tetragonal BaPdP (I41md), (100) face, t_film = 10.9 Å / r2SCAN / work function: 2.86 eV
Sc3Pt2Ga3, (10-10) film, about 12 Å thick (on the ordered crystal's own axes) / r2SCAN / work function: 3.69 eV
SrInP (P4/nmm), (100) surface, 6.4 Å film / HSE06 / work function: 3.70 eV
Sc2Ni6Si, (100) film, ~8 Å thick, indexed on the ordered crystal's axes, outermost Ni replaced by Co / GAM (remark: doubtful) / work function: 3.87 eV
rhombohedral Ba2N (R-3m), (11-20) face, t_film = 7.9 Å / r2SCAN / work function: 1.88 eV
tetragonal BaPt4Al4 (I4/m), (100) face, t_film = 8.7 Å / r2SCAN / work function: 4.29 eV
LaScAgGa, (110) film, about 13 Å thick, with Al for the outermost Ga / PBEsol / work function: 3.22 eV
tetragonal PuRu2Si2 (I4/mmm), (100) face, t_film = 4.1 Å / LDA / work function: 4.68 eV
Hf2PdCu (P4/mmm), (110) surface, 6.9 Å film / HSE06 / work function: 3.95 eV
tetragonal Mg5PdAg4 (P4/mmm), (101) face, t_film = 12.7 Å / r2SCAN / work function: 3.70 eV
monoclinic Ag4Al3 (Cm), (010) face, t_film = 7.4 Å / mBEEF / work function: 4.22 eV
tetragonal Ta3TiC4 (I4/mmm), (100) face, t_film = 6.6 Å / r2SCAN / work function: 3.34 eV
tetragonal RhCo2Pt (I-4m2), (100) face, t_film = 5.5 Å / r²SCAN+rVV10 / work function: 4.89 eV
VNiGe (P21/m), (010) surface, 4.0 Å film / HSEsol+SOC / work function: 4.76 eV
blue gold (AuIn2), (311) face, t_film = 9.9 Å / PBEsol / work function: 4.34 eV
monoclinic ordered WS0.5Te1.5 (Pm), sheet, 1L / rev-vdW-DF2 (remark: doubtful) / work function: 5.05 eV